DFT results

crystal, space group, case, method, remark, γ_surf [J/m^2]
(001)-oriented Co2Ni2Cu surface, Immm, 12.4 Å film, EAM (force field), -, 2.28
(10-10)-oriented HfTi2C3 surface, P-3m1, 10.9 Å film, revPBE, doubtful: it includes the strain energy of another functional's geometry, 3.93